Task: estimate the HSE06 result for HfZr2CN2 (Imm2).
Answer: density of states within about 0.2 eV of the Fermi energy 0.225 states/eV per atom

Task: estimate the r2SCAN+D3(BJ)-ATM result for Sr2Ag4Ga2SnSi (C2).
Answer: calculated electronic band gap 0.00 eV

Q: What does HISS give for La2FeAlO6 (I4/m) (+3% biaxial strain in the (001) plane) (remark: not the ground state)?
A: The frequency of the lowest Γ-point optical mode (negative values denote imaginary frequencies) is -110.8 cm⁻¹.

Q: What does PBEsol give for MgZrCu4 (F-43m) (remark: without LO-TO splitting)?
A: The highest optical phonon frequency at Γ is 314 cm⁻¹.

Task: estimate the r²SCAN result for LiGaSn2O6 (R3).
Answer: static k value 12.2

Q: What does r2SCAN-L give for LaRhGa (Amm2)?
A: The density of states within about 0.4 eV of the Fermi energy is 0.698 states/eV per atom.

Task: estimate the PET-OMAD-S (machine-learned potential) result for Mg4GeSe5 (I4/m).
Answer: G_VRH 39.26 GPa, E_Hill 97.12 GPa, polycrystalline Poisson's ratio ν (Hill average) 0.237, longitudinal wave velocity of the polycrystalline aggregate 4.995 km s⁻¹, speed of sound (shear waves, polycrystal) 2.933 km s⁻¹ and elastic Debye temperature θ_D 353.4 K

Q: What does PET-MAD-S 1.6+D3(BJ) (machine-learned potential) give for ZnAl2SnN4 (Pm) (remark: without LO-TO splitting)?
A: The highest optical phonon frequency at Γ is 759 cm⁻¹.